Computed values

| Crystal | System | Method | Remark | Log10 of the Eyring rate per bond in s⁻¹ (80 °C, 1 mol/L of etchant) |
|---|---|---|---|---|
| Ge–Ge scission by HF in aqueous media (germanium modeled as the Ge(OH)F₂–GeH₃ cluster) | 3 further explicit waters, etchant at 1 mol/L, associative path | PBE0-D3(BJ)/SMD//B3LYP-D4 | this method missed its lab check; the change with temperature is unreliable; ωB97M-V's barriers for Ge and SiGe are far above those from measured etch rates | -17.6 |